First-principles data

HSE12 gives a neutral In_Sr center (12-fold site) in Sr9In3O2 in P-3m1 (28-atom cell) a mean density of states in a window of roughly ±0.4 eV centred on EF of 0.592 states/eV per atom.

HSE06 hybrid DFT predicts that Ba substituting for Sr (14-fold site) in Sr3CuSn3 in P-1 (1 in 12) has a mean density of states in a window of roughly ±0.4 eV centred on EF of 0.271 states/eV per atom.

r2SCAN meta-GGA predicts that an Ag_Pt center (site 1 of 2) in RhPt4Cu7 in P-3m1 (25% Ag) has a mean density of states in a window of roughly ±0.4 eV centred on EF of 0.493 states/eV per atom.

r²SCAN+SOC predicts that MnFePt2Ni8 in C2/m has a mean density of states in a window of roughly ±0.4 eV centred on EF of 0.793 states/eV per atom, a highest spin magnetic moment among all atomic sites of 3.781 μB and a highest atom-resolved orbital moment mL in absolute value of 0.071 μB.

DFT-LDA predicts that a neutral V_Sb center in filled skutterudite Co4SnSb12 (34-atom cell) has a mean density of states in a window of roughly ±0.4 eV centred on EF of 0.253 states/eV per atom.

HSEsol gives TaPt6Ga in P4/mmm a mean density of states in a window of roughly ±0.4 eV centred on EF of 0.176 states/eV per atom.

r2SCAN meta-GGA predicts that a Na_Sr center in SrPd2Ga5 in Immm (1 in 4) has a mean density of states in a window of roughly ±0.4 eV centred on EF of 0.309 states/eV per atom.

r2SCAN meta-GGA predicts that a Ti_Ta center in Ta2Mn3Ge in R-3m (1 in 8) (remark: doubtful) has a mean density of states in a window of roughly ±0.4 eV centred on EF of 0.703 states/eV per atom, a spin polarization near EF of 0.45 %, a net spin magnetisation per cell of 19.57 μB and a highest spin magnetic moment among all atomic sites of 2.215 μB.

BEEF-vdW gives Sc4Pt3Ga in R-3m a mean density of states in a window of roughly ±0.4 eV centred on EF of 0.673 states/eV per atom.

r2SCAN meta-GGA predicts that a neutral V_Ba center (3-fold site) in Ba9In4N in P-1 (28-atom cell) has a mean density of states in a window of roughly ±0.4 eV centred on EF of 1.005 states/eV per atom.

rVV10 predicts that a W_Cu center in SrCuO2 in Cmcm (12.5% W) has a mean density of states in a window of roughly ±0.4 eV centred on EF of 0.202 states/eV per atom.

rev-vdW-DF2 gives YRe4Si2 in P42/mnm a mean density of states in a window of roughly ±0.4 eV centred on EF of 0.475 states/eV per atom.